DFT results

When C6H11N3O6 (space group P-1) is calculated with r2SCAN+rVV10, the electron effective mass is 9.50 m_0.

We ran r2SCAN+rVV10 on C₃₂H₃₄ (space group P-1) and found that its electron effective mass is 7.60 m_0.

We ran r2SCAN meta-GGA on Sr3MgOs2O9 (space group P-3m1) and found that its electron effective mass is 2.30 m_0.

We ran r2SCAN+rVV10 on Gd₂SnAt₂ (space group P-3m1) and found that its electron effective mass is 0.39 m_0.

We ran r2SCAN+rVV10 on TbTmGeCl₂ (space group P3m1) and found that its electron effective mass is 0.29 m_0.

We ran r2SCAN meta-GGA on NaPdInF₆ (space group P-31c) and found that its electron effective mass is 34.00 m_0.

We ran r2SCAN+rVV10 on ZnSeO3 (space group C2/m) and found that its electron effective mass is 0.71 m_0.

We ran r2SCAN meta-GGA on Sr₂CaNpO₆ (space group P2₁/c) and found that its electron effective mass is 14.00 m_0.

When NaNd₂OsO₆ (space group P2₁/c) is calculated with r2SCAN meta-GGA, the electron effective mass is 4.30 m_0.

We ran r2SCAN+rVV10 on Sr₄P₂O (space group Cmce) and found that its electron effective mass is 0.36 m_0.

When K₂LiGeCl₅ (space group Cmc2₁) is calculated with r2SCAN+rVV10, the electron effective mass is 2.20 m_0.

When Cs₂CdVBr₆ (space group Fm-3m) is calculated with r2SCAN+U+rVV10, the electron effective mass is 0.31 m_0.